Simulation summary

* β-Si₃N₄, Si-on-N antisite adjacent to a N vacancy defect, N sites: CN = 3 to Si, d_avg = 1.74 Å, and CN = 3 to Si, d_avg = 1.74 Å, M = 0 μB (q = -2), 1 μB (q = -3): DFT-r2SCAN (remark: this method missed its lab check) (2-/3-) thermodynamic transition level above the valence band edge 4.72 eV, (2-/3-) thermodynamic transition level below the conduction band edge 0.27 eV
* low quartz (SiO₂), F-on-O substitution adjacent to an O vacancy defect, charge +1, atom: Si with 2 O at 1.59 to 1.60 Å, 1 F at 1.83 Å and 1 Si at 2.43 Å, 1.1 Å from the defect: r2SCAN ΔSCF (remark: such values missed their lab check; the frozen core may make Si's shifts 10 to 20% too large) Si 2p core-level shift relative to the perfect crystal 1.41 eV, initial-state component of the silicon 2p XPS chemical shift, referenced to the defect-free host 1.88 eV, final-state contribution to the Si 2p core-level shift relative to the perfect crystal -0.47 eV